Computed values

- Si(100)-(2×1), with one Cl on each dimer atom, reaction Cl* + SiH3Me → H* + SiH2MeCl (SiH3Me = methylsilane), 1.18 nm² cell: r2SCAN+rVV10 (remark: this method missed its lab check on barriers) activation barrier (from the adsorbed state) 1.48 eV, transition-state energy (relative to the separated reactants) 1.29 eV
- silanol-terminated alpha-cristobalite SiO2 (101) surface, 4.9 OH nm⁻², all single silanols, etch step (*NH)(*O)2SiF + HF(g) → (*O)2SiF2···*NH2 (HF adding across the Si-N back bond; NH in place of one of the site's O neighbours), 1.63 nm² cell: r2SCAN+rVV10 (remark: this method missed its lab check on barriers) activation barrier (from the adsorbed state) 1.03 eV, transition-state energy (relative to the separated reactants) 0.52 eV, reverse barrier 1.06 eV
- otherwise clean Si(001)-2×1, with its top layer of Ge, reaction H* + H* → H2(g) (recombinative desorption) at the two atoms of one dimer (Ge-H and Ge-H), 2.36 nm² cell: rev-vdW-DF2//r2SCAN+rVV10 (remark: r2SCAN+rVV10 missed its lab check on barriers; a higher saddle may lie on the way; other bonds change too; the surface rearranged as it relaxed) activation barrier 1.78 eV, reverse barrier (from the adsorbed products) 0.93 eV